Calculated properties

Formula	Case	Functional	Remark	Binding energy of occupied level 13 (counted from the highest, with levels of like energy grouped) [eV]	Binding energy of occupied level 14 (counted from the highest, with levels of like energy grouped) [eV]	Binding energy of occupied level 15 (counted from the highest, with levels of like energy grouped) [eV]	Binding energy of occupied level 16 (counted from the highest, with levels of like energy grouped) [eV]	Binding energy of occupied level 17 (counted from the highest, with levels of like energy grouped) [eV]	Binding energy of occupied level 18 (counted from the highest, with levels of like energy grouped) [eV]
gaseous Ru(EtCp)(CO)	name: carbonyl(ethylcyclopentadienyl)ruthenium	G0W0@ωB97X-D3(BJ)//ωB97X-D3(BJ)	not checked against measurements	14.4	14.6	14.7	15.6	16.9	17.8
gaseous Cr(PF3)2	name: bis(trifluorophosphine)chromium	G0W0@ωB97X-D3(BJ)//ωB97X-D3(BJ)	not checked against measurements	17.0	17.8	18.2	18.7	18.9	22.0